1. Cu₂CaSi₂ (P4/nmm): DFT (r2SCAN) average Ca Bader charge 1.38 e, average Cu Bader charge -0.45 e, average Si Bader charge -0.24 e
2. AuY₅ (C2/m): DFT (r2SCAN) average Au Bader charge -2.38 e